Computed values

* Pca2₁ Hf$_{0.5}$Zr$_{0.5}$O$_2$ with 3.12% Ca on cation sites, compensated by vacancies on 1.56% of O sites, (111) film, equibiaxial strain -3%, one SQS realization, cell contents Zr$_{16}$Hf$_{15}$CaO$_{63}$: HSE06 on r²SCAN+rVV10 geometries (remark: not checked against measurements) computed band gap E$_g$ (counting any defect levels) 5.22 eV
* ZrO$_2$ (polar orthorhombic, No. 29) doped with Y and W on 12.5% and 6.25% of the cation sites respectively, σ = 0, single SQS configuration, Zr$_{26}$Y$_4$W$_2$O$_{64}$: r²SCAN+rVV10 (remark: not checked against measurements) computed band gap E$_g$ (counting any defect levels) 2.82 eV